Q: What does PBE+D3(BJ) give for MgSnO2 (P4mm) (P = 2 GPa)?
A: The softest optical mode frequency at q = 0 (negative if unstable) is 212.0 cm^-1.

Q: What does PW91 give for ScAlN2 (P4/mmm)?
A: The softest optical mode frequency at q = 0 (negative if unstable) is 161.9 cm^-1.

Q: What does Stillinger-Weber (force field) give for 4H-zinc sulfide (P6_3mc) ((0001) plane strained biaxially by +0.8%)?
A: The softest optical mode frequency at q = 0 (negative if unstable) is 57.48 cm^-1.

Task: estimate the DFT-PBE result for Sr4As3 (I-43d).
Answer: softest optical mode frequency at q = 0 (negative if unstable) 56.91 cm^-1

Task: estimate the PET-MAD-S 1.6 (machine-learned potential) result for RhPt (R-3m) ((0001) plane strained biaxially by +0.8%).
Answer: softest optical mode frequency at q = 0 (negative if unstable) 131.1 cm^-1

Task: estimate the DFT (LDA) result for SnCdSSe (R3m) (fixed SnGeSSe cell).
Answer: softest optical mode frequency at q = 0 (negative if unstable) 78.47 cm^-1

Q: What does PET-OMat-S (machine-learned potential) give for ordered GeS0.5Te0.5 (Pm) ((001) in-plane biaxial strain of +1.6%, no out-of-plane cell relaxation)?
A: The softest optical mode frequency at q = 0 (negative if unstable) is 74.18 cm^-1.

Task: estimate the MACE-MPA-0 (machine-learned potential) result for Al2B3N2P3 (Cm).
Answer: softest optical mode frequency at q = 0 (negative if unstable) 100.4 cm^-1

Q: What does PET-OMat-S (machine-learned potential) give for wurtzite cadmium selenide (-1% [0001] uniaxial strain)?
A: The softest optical mode frequency at q = 0 (negative if unstable) is 36.36 cm^-1.

Task: estimate the PET-OMat-S (machine-learned potential) result for In2BSb3 (Imm2).
Answer: softest optical mode frequency at q = 0 (negative if unstable) 41.27 cm^-1

Task: estimate the r2SCAN+D3(BJ) result for 2H-tungsten disulfide (P6_3/mmc) (-1.5% [11-20] uniaxial strain).
Answer: softest optical mode frequency at q = 0 (negative if unstable) 25.67 cm^-1

Task: estimate the Tersoff (force field) result for wurtzite Si0.5Ge0.5 (-2.4% [11-20] uniaxial strain).
Answer: softest optical mode frequency at q = 0 (negative if unstable) 126.6 cm^-1